Calculated properties

When the Cu_Zn defect in ZnO (charge 0, spin 1/2, about Cs symmetry, nucleus: Zn with 4 O at 1.96 to 1.99 Å, 3.17 Å from the atom with the most spin, mean of 2 alike) is calculated with HSE (remark: its structure isn't quite that of the measured centre; the isotropic part lacks core polarization), the ⁶⁷Zn HFC tensor eigenvalue of least magnitude is -1.19 MHz, the middle ⁶⁷Zn A-tensor principal value (ordered by magnitude) is -1.36 MHz and the ⁶⁷Zn HFC tensor eigenvalue of greatest magnitude is -2.02 MHz.